According to HSE06 + spin-orbit coupling, p-type conduction in strontium tungsten oxide Sr₃WO₆ (P2₁/c, no. 14) (remark: The holes are so heavy that they may hop rather than move in bands, which the calculation assumes) has a 600 K Seebeck coefficient when doped to 1e+18 carriers per cubic centimeter of 815 uV/K, a 600 K Seebeck coefficient when doped to 1e+19 carriers per cubic centimeter of 617 uV/K, a 600 K Seebeck coefficient when doped to 1e+20 carriers per cubic centimeter of 418 uV/K and a 600 K Seebeck coefficient when doped to 1e+21 carriers per cubic centimeter of 218 uV/K. At the HSE06 + spin-orbit coupling level, holes in AlPO4 (P6222) shows a 900 K Seebeck coefficient when doped to 1e+18 carriers per cubic centimeter of 875 uV/K, a 900 K Seebeck coefficient when doped to 1e+19 carriers per cubic centimeter of 677 uV/K, a 900 K Seebeck coefficient when doped to 1e+20 carriers per cubic centimeter of 478 uV/K and a 900 K Seebeck coefficient when doped to 1e+21 carriers per cubic centimeter of 279 uV/K. According to DFT-r2SCAN, intermetallic Sr₅Al₉ (R-3m, no. 166) has a percent a-axis strain at 1% volumetric strain of 0.33 and a percent expansion of the c axis for 1% volume expansion of 0.34. At the r2SCAN + spin-orbit coupling level, ZrGeSe3S (Cmc21) (remark: The undoped crystal's own electrons and holes change the coefficient by 10 μV/K or more up to 10¹⁸ per cm³ at 900 K, and the second set's often at heavier doping and lower temperature too. Those values hang on the gap, and on giving electrons and holes the same relaxation time. r2SCAN usually makes a gap too narrow. HSE06 gives these bands a gap of 1.24 eV) shows an intrinsic Seebeck coefficient at 600 K with DOS scattering of 503 uV/K and an intrinsic Seebeck coefficient at 900 K with DOS scattering of 343 uV/K.